Calculated properties

HISS run on In2SeTe (Cm), sheet, 4 layers thick finished: computed band gap = 1.61 eV
PBEsol run on AlB2-type ScB2 (P6/mmm), Lu substituting for Sc, 1 in 18 finished: substitutional energy = 0.53 eV
PET-MAD-S 1.6+D3(BJ) (machine-learned potential) run on AlBGaIn3P6 (Cm) (remark: doubtful: the cell and its end members may not have kept one structure) finished: mixing enthalpy with respect to Cm GaAl4BP6 and Cm GaIn4BP6 = -16.33 meV per atom
r²SCAN+D3(BJ) run on delafossite CuO2Y (R-3m), hafnium substitutional on yttrium, 1 out of 7 finished: substitutional energy = 2.03 eV
r2SCAN run on In2NiY (001) surface (Cmcm), t_film = 7.3 Å finished: workfunction = 4.03 eV
PBEsol run on N3TaW2 (P3m1), neutral vacant nitrogen site (site 4 of 6), 48-atom cell, μ_i = μ_i(pure element) finished: E_form = 1.92 eV
HISS run on Hf2Si (100) surface (I4/mcm), t_film = 9.8 Å finished: workfunction = 2.77 eV
HSE06 run on Cs2I6Th (111) surface (Fm-3m), t_film = 6.9 Å finished: ionisation energy = 6.65 eV